Computed values

[TASK on r2SCAN geometries] Sb-doped rutile GeO2 (P42/mnm) with 4.17% of the Ge sites substituted (1.5×10²¹ cm⁻³), periodic array of neutral dopants, at the undoped r2SCAN lattice, no spin-orbit coupling (remark: the same calculation in HSE06 missed its lab check): m*_opt (electrons) = 0.486 m₀, unscreened free-carrier plasma energy = 2.06 eV
[r2SCAN] CdS:Al (wurtzite, P63mc) with Al_Cd on 6.25% of the Cd sublattice, 1.2×10²¹ cm⁻³, periodic array of neutral dopants, at the undoped r2SCAN+rVV10 lattice, no spin-orbit coupling (remark: the same calculation in HSE06 missed its lab check): m*_opt (electrons) = 0.517 m₀, unscreened free-carrier plasma energy = 1.83 eV
[TASK on r2SCAN geometries] Zn2SnO4 (P4122) with Ge/(Ge+Zn) = 3.12% (7.7×10²⁰ cm⁻³), periodic array of neutral dopants, site beside 6 O, at the undoped r2SCAN lattice, site symmetry 2, no spin-orbit coupling (remark: the same calculation in HSE06 missed its lab check; another form is close in energy, and other methods may prefer it): m*_opt (electrons) = 0.477 m₀, unscreened free-carrier plasma energy = 2.11 eV
[r2SCAN] GaSb (F-43m) with Ge on 6.25% of the Ga sites (1.1×10²¹ cm⁻³), periodic array of neutral dopants, at the undoped r2SCAN+rVV10 lattice, no spin-orbit coupling (remark: the same calculation in HSE06 missed its lab check; the mass is rough, as the band is strongly mixed; the sampled k-points may miss some valleys): m*_opt (electrons) = 0.205 m₀, unscreened free-carrier plasma energy = 2.72 eV